Formula & Space group & Case & Functional & Remark & Result \\
\hline
Sc2PdRh & P4/mmm & - & HSE06 & - & lowest Γ-point phonon frequency excluding acoustic modes (imaginary reported as negative) 99.09 1/cm \\
BiPbAu & P3m1, No. 156 & on the lattice of AuSnBi & PBEsol & - & average nearest-neighbor distance 2.813 angstrom; average distance from the Pb site to its 3 nearest neighbors 2.836 angstrom \\
PtSnS$_{2}$Te$_{2}$ & P3m1, No. 156 & +1% biaxial strain in the (0001) plane & optB88-vdW & - & DOS near E$_{F}$ (about ±0.2 eV) 0.322 states/eV per atom \\
BSe & P$\bar{3}$m1, No. 164 & - & rev-vdW-DF2 & doubtful: two programs disagree under rev-vdW-DF2 & c-axis phonon thermal conductivity κ$_{ph}$ at T = 300 K 2.558 W m-1 K-1 \\